DFT results

formula; system; method; remark; result
hydroxylated tetragonal SrTiO3(001), SrO-ended, with 3.3 OH that bridge two Sr and 3.3 lattice OH per nm²; "surface Ti atom (bonded to 6 O; 3.5 Å below the surface's top heavy atom; one of 4 alike)"; r2SCAN ΔSCF on r2SCAN+rVV10 geometries; "its lab check passed, but had no case like this; the real surface's full reconstruction is left out; the surface is metastable, as it has a lower form; its calibration, in a metal, may not carry over; less sure for a transition metal in a compound"; core-level Ti 2p3/2 binding energy (from the vacuum level, calibrated to one measured line) 460.21 eV
bare TiN(100) surface; "surface Ti atom (bonded to 5 N, and to 2 C of the adsorbate; 0.1 Å below the adsorbate-free surface's top heavy atom; one of 2 alike) beside intact adsorbed pyridine, coverage 0.86 per nm²"; RPBE ΔSCF on r2SCAN+rVV10 geometries; "its lab check passed, but had no case like this; its calibration, in a metal, may not carry over"; core-level Ti 2p3/2 binding energy (from the Fermi level, calibrated to one measured line) 454.84 eV